formula  symmetry  theory  remark  result
tetragonal GaTaVO$_6$  P4$_2$nm  r2SCAN+U  -  mean spins with what they induce (V) 1 μB
monoclinic Li$_4$BiNiO$_6$  C2  r2SCAN+U  -  mean spins with what they induce (Ni) 1 μB
monoclinic LiTiI$_4$  P2/m  r2SCAN+U+rVV10  -  mean spins with what they induce (Ti) 1 μB
double perovskite Sm$_2$NiMnO$_6$  -  r2SCAN+U  -  mean spins with what they induce (Ni) 2 μB; mean spins with what they induce (Mn) 3 μB
SrIr3Cu2  P6/mmm  r²SCAN  -  mean spins with what they induce (Ir) 0.42 μB
monoclinic Cs$_3$CrCl$_7$  P2$_1$/c  r²SCAN  -  mean spins with what they induce (Cr) 2 μB
orthorhombic EuAuIn$_4$  Cmcm  r2SCAN+U  -  mean spins with what they induce (Eu) 7.07 μB
hexagonal V$_3$Zn$_3$Al  P6$_3$/m  r²SCAN  With all its spins parallel, the crystal lies 35 meV per spin above this order in r2SCAN, which is far less than in the model. So its spins don't follow the model, and none of these values can be relied on  mean spins with what they induce (V) 1.45 μB
tetragonal Gd$_2$MgO$_2$Se$_2$  P4$_2$/nmc  r²SCAN  -  mean spins with what they induce (Gd) 7 μB
orthorhombic TlRa$_2$LaCu$_2$O$_7$  Pmm2  r²SCAN  -  mean spins with what they induce (Cu) 0.61 μB
CrC3N3H6S6  R-3  r2SCAN+rVV10  -  mean spins with what they induce (Cr) 3 μB
LaAu2F8  I422  r²SCAN  -  mean spins with what they induce (Au) 0.50 μB